Calculated properties

Task: estimate the r²SCAN result for the neutral Al vacancy (VAl) (site 2 of 2) in AlGa2Sb3 in Pm (24-atom supercell).
Answer: mean radial shift ⟨Δr⟩ of the defect's first neighbours (negative if inward) -0.200 Å and largest displacement of a host atom 0.259 Å

Q: What does rev-vdW-DF2 give for substitutional Fe on the Mo site (FeMo) in MoTaTe4 in P-6m2 (1 in every 4 substituted)?
A: The cell parameter a is 3.615 Å, the unit-cell edge length c is 13.69 Å, the ⟨d_NN⟩ (dopant site, 6-fold coordination) is 2.652 Å and the volume change per atom is -1.008 %.

Q: What does GGA-PBE give for substitutional Au on the Co site (AuCo) in AgCo2 in P-3m1 (x_Au = 5.56%)?
A: The D(E) averaged from about 0.4 eV below to about 0.4 eV above E_F is 0.912 states/eV per atom, the spin polarization near the Fermi level is -65.33 %, the cell spin magnetic moment is 29.11 Bohr magnetons and the largest atomic spin magnetic moment is 1.776 Bohr magnetons.

Task: estimate the SevenNet-l3i5 (machine-learned potential) result for Ga2In2P3Sb in R3m (remark: doubtful: the cell and its end members may not have kept one structure).
Answer: formation energy referenced to the R3m phases of InGaP2 and InGaSb2 11.90 meV/atom

Q: What does r²SCAN give for substitutional Sb on the Se site (SbSe) in KNaSe in F-43m (1 in every 8 substituted)?
A: The cell spin magnetic moment is 1 Bohr magnetons and the largest atomic spin magnetic moment is 0.456 Bohr magnetons.

Q: What does r²SCAN give for substitutional P on the S site (PS) (next to 2 Ga and 1 In) in ordered In0.5Ga0.5S in Pmn21 (1 in every 16 substituted) (remark: doubtful: it relaxed to a cell whose proportions differ from the given one's by over 8%)?
A: The ΔE_sub is 2.22 eV.

Task: estimate the MACE-MPA-0 (machine-learned potential) result for C4Cs2CuIrRb2 in P3m1.
Answer: bulk elastic modulus 30 GPa

Q: What does GGA-PBEsol give for ordered Cd0.5Hg0.5Te in P-4m2?
A: The ω_max(Γ) of the simulation cell is 158.1 1/cm and the formation energy referenced to the F-43m phases of HgTe and CdTe is 5.484 meV/atom.

Q: What does HSE give for the (11-20) surface of BaSrCuO2Br in R3m (4.1 Å film)?
A: The conduction band minimum below the vacuum level is 1.28 eV.

Task: estimate the GGA-PBEsol result for GeO6Sn2Zn in R3.
Answer: relative permittivity ε_r (electronic contribution, averaged over directions) 6.167 and directionally averaged long-wavelength refractive index 2.483

Q: What does PET-OMAD-S (machine-learned potential) give for Br2CsI4RbSn in I-4m2 (remark: doubtful: the cell and its end members may not have kept one structure)?
A: The formation energy referenced to the F-43m phases of CsRbSnI6 and CsRbSnBr6 is 6.773 meV/atom.

Q: What does PBE+D3(BJ) give for a sheet of Hf3Se5Te in Cm (1 layer)?
A: The mean nearest-neighbor separation is 2.688 Å, the distance between the outermost atomic planes is 3.479 Å, the cell parameter a is 3.759 Å and the b-axis lattice constant is 19.54 Å.

Task: estimate the GGA-PBEsol result for the HfNTi(0 1 0) surface in Cmmm (3.7 Å slab).
Answer: surface energy per unit area 2.72 J/m^2

Task: estimate the GGA-PBE result for a neutral F interstitial defect (F_i) in cubic AsIn in F-43m (32-atom supercell, As-rich conditions).
Answer: formation energy -2.16 eV

Q: What does HSE06@PBE give for the ordered Cd0.5Zn0.5Te(11-20) surface in R3m (4.4 Å slab)?
A: The calculated lowest direct band-gap energy E_dir is 2.906 eV.

Q: What does GGA-PBEsol give for GaAlSb2 in P-4m2?
A: The V/N is 28.9 A^3/atom.

Q: What does GGA-PBEsol give for a neutral C-on-Si antisite defect (CSi) (next to 1 C) in CGe2Si3 in P3m1 (24-atom supercell)?
A: The largest displacement of a host atom is 0.341 Å.

Q: What does PET-OMAD-S (machine-learned potential) give for the (110) surface of beta-Sn in I41/amd (4.2 Å film)?
A: The surface energy per unit area is 0.56 J/m^2.
In the lab, Sn (I41/amd) shows a mean surface energy of 0.685 J/m² (in Sn vapour, wire stretching).

Task: estimate the HSE03 result for rokühnite (Cl2FeH4O2) (remark: doubtful).
Answer: calculated maximum bandgap in the neighbourhood of the Fermi energy 3.623 eV

Q: What does GGA-PBE give for AuPt in P4/mmm (remark: doubtful)?
A: The D(E) averaged from about 0.4 eV below to about 0.4 eV above E_F is 0.781 states/eV per atom.

Task: estimate the GGA-PBE result for the (100) surface of Sr2ZrTiO6 in I4/m (5.7 Å film).
Answer: ionization energy 5.38 eV

Q: What does PBE+D3 give for the (10-11) surface of lonsdaleite (C) (12.5-Å-thick slab passivated with hydrogen)?
A: The conduction band minimum below the vacuum level is 0.85 eV.

Task: estimate the r²SCAN result for the MoW2(1 0 0) surface in C2/m (19.1 Å slab).
Answer: D(E) averaged from about 0.2 eV below to about 0.2 eV above E_F 0.719 states/eV per atom

Q: What does MACE-MPA-0 (machine-learned potential) give for AsGa3N2 in I-4m2 (remark: doubtful: it relaxed to a cell whose proportions differ from the given one's by over 8%)?
A: The formation energy referenced to the F-43m phases of GaN and GaAs is 239 meV/atom.

Task: estimate the DFT-LDA result for the neutral Ag vacancy (VAg) in AgAsSr in P63/mmc (24-atom cell, chemical potentials of the pure elements).
Answer: formation energy 0.48 eV

Task: estimate the HSE03 result for the (100) surface of In2GaAs3 in I-4m2 (4.2 Å film).
Answer: ionization energy 5.34 eV

Q: What does r2SCAN+rVV10 give for a free-standing 2D crystal of Bi2S3Sb2Te3 in Cm (thickness 1 layer) (remark: doubtful: it includes the strain energy of another functional's geometry)?
A: The enthalpy of formation is -0.21 eV/atom.

Task: estimate the GGA-PBEsol result for the ordered GaAs0.8Sb0.2(1 0 0) surface in Imm2 (8.1 Å slab).
Answer: mean nearest-neighbor separation 2.469 Å, distance between the top and bottom atomic planes of the slab 7.078 Å and minimum interatomic distance 2.441 Å

Q: What does DFT-LDA give for a free-standing 2D crystal of H4MoN2Si in Amm2 (2-layer)?
A: The conduction band minimum below the vacuum level is 4.80 eV.

Q: What does GFN1-xTB (tight binding) give for ZrGeSi4N8 in Pm?
A: The calculated bandgap is 1.76 eV.

Task: estimate the PBE+D3(BJ) result for a sheet of SnSb2Se2Te2 in R3m (2 layers) (remark: doubtful).
Answer: conduction band minimum below the vacuum level 4.88 eV

Q: What does DFT-LDA give for substitutional Hf on the Zr site (HfZr) (14-fold site) in NiTe2Zr6 in P-62m (x_Hf = 16.7%) (remark: doubtful)?
A: The ⟨d_NN⟩ (dopant site, 2-fold coordination) is 2.535 Å.